[DFT-r2SCAN] In5PAs2Sb2 in C2/m, monoclinic (remark: without LO-TO splitting): top optical phonon = 217 cm-1
[DFT-r2SCAN] Ti2Sn in I4/mmm, tetragonal, shear strain of +2.4% between the [001] and [100] directions: density of states within about 0.2 eV of the Fermi level = 1.079 states/eV per atom, mean Fermi velocity = 1.884 10⁵ m/s, energy relative to the unstrained cell = 3.130 meV/atom, shear stress = 2.293 GPa
[DFT-HSE06] CaAg2La in Fm-3m: volume = 27.1 Å³/atom
[PBEsol+SOC] La2Pd3 in Immm, orthorhombic: density of states within about 0.2 eV of the Fermi level = 0.721 states/eV per atom